DFT results

## alpha-PbO₂-type polymorph of TiO₂ with 2 lanthanum and 1 molybdenum co-substituted for titanium in every 8 formula units, fully optimized lattice, most stable atomic arrangement found
LDA results
remark: the same calculation in r2SCAN+rVV10 missed its lab check; the rutile cell is partly reconstructed; the α-PbO2-type cell is partly reconstructed; these methods wrongly put other TiO2 phases below rutile; the α-PbO2-type cell's phonons weren't tested
ΔE vs. rutile: -274.6 meV per formula unit

## anatase TiO2 with 1 Ga for Ti and 1 interstitial Li in 8 formula units, lowest arrangement found, stress-free
r2SCAN+rVV10 results
remark: this method missed its lab check; these methods wrongly put other TiO2 phases below rutile
ΔE vs. rutile: -33.9 meV per formula unit

## indium- and tungsten-doped TiO₂ anatase (2 In and 1 W in place of titanium in 8 formula units), fully optimized lattice, most stable atomic arrangement found
r2SCAN+rVV10 results
remark: this method missed its lab check; these methods wrongly put other TiO2 phases below rutile
ΔE vs. rutile: 58.7 meV per formula unit

## alpha-PbO₂-type polymorph of TiO₂ with 1 indium and 1 phosphorus co-substituted for titanium in every 8 formula units, fully optimized lattice, most stable atomic arrangement found
LDA results
remark: the same calculation in r2SCAN+rVV10 missed its lab check; these methods wrongly put other TiO2 phases below rutile; the α-PbO2-type cell's phonons weren't tested
ΔE vs. rutile: -43.9 meV per formula unit

## α-PbO2-type TiO2 with 4 Mg for Ti and 8 Ta for Ti in 12 formula units, lowest arrangement found, stress-free
r2SCAN+rVV10 results
remark: this method missed its lab check; these methods wrongly put other TiO2 phases below rutile; the α-PbO2-type cell's phonons weren't tested
ΔE vs. rutile: 30.4 meV per formula unit

## anatase TiO₂ co-doped with 1 Lu substituting for Ti and 1 interstitial H per 8 formula units, fully optimized lattice, most stable atomic arrangement found
PBEsol results
remark: the same calculation in r2SCAN+rVV10 missed its lab check; these methods wrongly put other TiO2 phases below rutile
ΔE vs. rutile: -34.9 meV per formula unit

## α-PbO2-type TiO2 with 2 Ga for Ti and 1 W for Ti in 8 formula units, lowest arrangement found, stress-free
PBEsol results
remark: the same calculation in r2SCAN+rVV10 missed its lab check; these methods wrongly put other TiO2 phases below rutile; the α-PbO2-type cell's phonons weren't tested
ΔE vs. rutile: -30.3 meV per formula unit

## anatase TiO2 with 2 Zn for Ti and 2 O vacancies in 8 formula units, lowest arrangement found, stress-free
LDA results
remark: the same calculation in r2SCAN+rVV10 missed its lab check; the rutile cell is probably only metastable; the anatase cell is probably only metastable; the anatase cell is partly reconstructed; these methods wrongly put other TiO2 phases below rutile
ΔE vs. rutile: -139.7 meV per formula unit